cubic aluminum nitride(110) (F-43m), 4.6 Å thin film by GGA-PBE → IP 5.15 eV; vs experiment: AlN (P63mc): ionisation energy = 9.5 eV (air-exposed epitaxial film, unchanged after sputter and anneal, synchrotron ARUPS)
ferroelectric lithium tantalate(11-20), 5.2 Å thin film by revPBE → IP 6.02 eV
monoclinic AgCu2Sn (P21/m), Fe(Cu) defect (next to 2 Ag, 6 Cu and 4 Sn), dopant: Fe, 12.5% by optB88-vdW → density of states N(E) averaged over approximately EF ± 0.4 eV 0.390 states/eV per atom, spin polarization near EF -28.77 %, total magnetic moment per cell 2.238 μB, maximum spin magnetic moment on a single atom 2.077 μB
In2Al8P5Sb4As (Cm) by r²SCAN → average distance between Sb and its 4 nearest neighbours 2.652 angstrom, average distance between As and its 4 nearest neighbours 2.546 angstrom
orthorhombic BiSbSe3 (Pnma) by PW91 (remark: doubtful: it includes the strain energy of another functional's geometry) → formation energy per atom -0.31 eV atom⁻¹
rhombohedral Al3B2P2As3 (R3m), O(P) defect (next to 1 B), site fraction 1/6 by GGA-PBE → unit-cell parameter a 3.672 angstrom, c-axis length 46.01 angstrom, ⟨dNN⟩ at the dopant site 1.638 angstrom, per-atom volume change ΔV/V0 -4.067 %
hexagonal TlBi2 (P6/mmm), neutral Bi(Tl) defect, in the bismuth-rich limit, using a cell of 36 atoms by PBE+D3(BJ) (remark: doubtful: it includes the strain energy of another functional's geometry) → E_form 0.50 eV
HfZrTa2Se8, two-dimensional (2D) nanosheet by PET-MAD-S 1.6 (machine-learned potential) → mixing energy relative to isostructural HfTaSe4 and ZrTaSe4 sheets -0.514 meV atom⁻¹
L21 Co2FeAl, neutral V(Fe) defect, 32-atom cell, chemical potentials of the pure elements by GGA-PBEsol → E_form 2.66 eV
cubic ThAl2 (Fd-3m), Ge(Al) defect, site fraction 1/16 by r²SCAN → substitution energy E_sub 0.03 eV
monoclinic Al2InB3N6 (Cm) by GGA-PBEsol (remark: doubtful) → directional harmonic mean hole mass ⟨1/mh*⟩⁻¹ 0.810 m0
monoclinic HfZr2Ti3N6(100) (C2/m), 14.0 Å thin film by PET-OMAD-S (machine-learned potential) → surface energy per unit area 2.70 J/m²
trigonal TaSiC2 (P3m1) by PW91 → density of states N(E) averaged over approximately EF ± 0.4 eV 0.292 states/eV per atom
cubic Ag6SbAsO8 (P23) by GGA-PBEsol → V/N 14.5 Å^3/atom
ilmenite lithium niobate by HSE06@PBE → calculated band gap Eg 5.84 eV; vs experiment: LiNbO3 (trigonal, R3c): band gap = 4.2 eV (single crystal)
marcasite-type iron diselenide(010), 14.5 Å thin film by HSE06 (remark: doubtful) → IP 5.51 eV
gold monoselenide, (010) thin film, thickness ≈ 8 Å, Ag substituted for the outermost Au by GGA-PBEsol → IP 4.54 eV
α-molybdenum monoboride(110), 5.5 Å thin film by LDA → density of states N(E) averaged over approximately EF ± 0.4 eV 0.559 states/eV per atom
monoclinic Fe2Ni2Tl2TeS3 (C2) by GGA-PBEsol (remark: not the ground state) → net spin moment 0.41 μB/atom
orthorhombic W2Se3Te (Pmc21), two-dimensional (2D) nanosheet, 1L by HSE06@PBE (remark: doubtful) → electron affinity (EA) 3.37 eV
body-centered cubic molybdenum(110), 6.6 Å thin film by LDA → density of states N(E) averaged over approximately EF ± 0.2 eV 1.030 states/eV per atom
tetragonal Ba3ZrHf2O9 (P4/mmm), Bi(Hf) defect, site fraction 1/4 by GGA-PBEsol → unit-cell parameter a 4.179 angstrom, c-axis length 12.66 angstrom, mean distance between the dopant and its 6 nearest neighbours 2.216 angstrom, per-atom volume change ΔV/V0 2.023 %
tetragonal MgZnF4(100) (P-421m), 7.1 Å thin film by LDA → calculated minimum vertical band gap 4.346 eV
cubic TaNbCo4 (F-43m), neutral Co(Ta) defect, supercell of 24 atoms by GGA-PBE (remark: doubtful) → total magnetic moment per cell 6.976 μB